Computed values

SnSi2Ge3 (space group #8) (under biaxial strain of -1% in the (001) plane) was studied in PET-OMAD-S (machine-learned potential), where its lowest q = 0 optical phonon frequency ν_opt (minus sign if imaginary) equals 62.54 cm-1.
VPd3Se4 (space group #215) was studied in r2SCAN, where its lowest q = 0 optical phonon frequency ν_opt (minus sign if imaginary) equals 28.89 cm-1.